| Compound | Space group | System | Functional | Remark | Result |
|---|---|---|---|---|---|
| In2AlBAs4 | Amm2 | Si substituting for B, 1 in 4 | DFT-r2SCAN | doubtful: the moment doesn't fit the electron count, so bands are partly filled on this k-mesh | theoretical ε(lowest unoccupied) − ε(highest occupied) 0.000 eV |
| PbVAsO6 | P312, #149 | neutral vanadium self-interstitial, 27-atom cell | DFT-HSE06 | - | theoretical ε(lowest unoccupied) − ε(highest occupied) 2.135 eV; total spin moment m_s of the cell 5 μ_B; highest spin magnetic moment among all atomic sites 1.845 μ_B |
| GaAl3As2Sb2 | P-4m2, #115 | neutral vacancy on the antimony sublattice, 32-atom cell | DFT-HSE06 | doubtful: a missing or small moment may come from starting with too little spin, or none | theoretical ε(lowest unoccupied) − ε(highest occupied) 0.000 eV; total spin moment m_s of the cell 0.000 μ_B; highest spin magnetic moment among all atomic sites 0.000 μ_B |
| 1T-PtS2 | - | antimony-on-sulfur substitution, 5.56% Sb | vdW-DF3-opt2 | - | theoretical ε(lowest unoccupied) − ε(highest occupied) 0.000 eV |
| CaCu2O2 | I41/amd | Co substituting for Cu, 25% Co | optB88-vdW | - | theoretical ε(lowest unoccupied) − ε(highest occupied) 0.118 eV |
| YScCu2O4 | P-3m1, #164 | nickel-on-copper substitution, 1 in 8 | DFT-HSE06 | - | theoretical ε(lowest unoccupied) − ε(highest occupied) 3.310 eV; total spin moment m_s of the cell 1 μ_B; highest spin magnetic moment among all atomic sites 0.985 μ_B |
| double perovskite NaLa2RuO6 | - | barium-on-lanthanum substitution, 1 in 8 | DFT-HSE06 | not the ground state | theoretical ε(lowest unoccupied) − ε(highest occupied) 1.111 eV; total spin moment m_s of the cell 11 μ_B; highest spin magnetic moment among all atomic sites 1.832 μ_B |
| wurtzite GaN | - | vanadium-on-gallium substitution, 1 in 24 | HSE03 | - | theoretical ε(lowest unoccupied) − ε(highest occupied) 2.014 eV; total spin moment m_s of the cell 2 μ_B; highest spin magnetic moment among all atomic sites 1.613 μ_B |
| NaNbO3 | R3c, #161 | neutral vacancy on the oxygen sublattice, 40-atom cell | HSE12 | - | theoretical ε(lowest unoccupied) − ε(highest occupied) 0.000 eV; highest spin magnetic moment among all atomic sites 0.126 μ_B |
| TiMn2S6 | P-3m1, #164 | neutral titanium-on-manganese antisite, 36-atom cell | DFT-HSE06 | - | theoretical ε(lowest unoccupied) − ε(highest occupied) 0.193 eV; total spin moment m_s of the cell 21 μ_B; highest spin magnetic moment among all atomic sites 3.292 μ_B |
| Cs4RbKSb2 | P-6m2, #187 | neutral potassium-on-rubidium antisite, 32-atom cell | DFT (LDA) | - | theoretical ε(lowest unoccupied) − ε(highest occupied) 0.088 eV |
| ScAgTe2 | P-3m1, #164 | selenium-on-tellurium substitution, 5.56% Se | DFT (LDA) | - | theoretical ε(lowest unoccupied) − ε(highest occupied) 0.154 eV |
| BaCF | C2/m, #12 | boron-on-carbon substitution, 1 in 8 | PBEsol+D3(BJ) | - | theoretical ε(lowest unoccupied) − ε(highest occupied) 1.109 eV |
| chalcopyrite ZnSnAs2 | I-42d | - | optB88-vdW | - | theoretical ε(lowest unoccupied) − ε(highest occupied) 0.000 eV |
| ordered Sn0.1Ge0.3Si0.6 | Imm2, #44 | - | GFN1-xTB (tight binding) | - | theoretical ε(lowest unoccupied) − ε(highest occupied) 0.028 eV |
| Mg3Cd2Zn3Se8 | Pm, #6 | gallium-on-zinc substitution (site 2 of 3), 1 in 6 | HSE12s | - | theoretical ε(lowest unoccupied) − ε(highest occupied) 0.000 eV |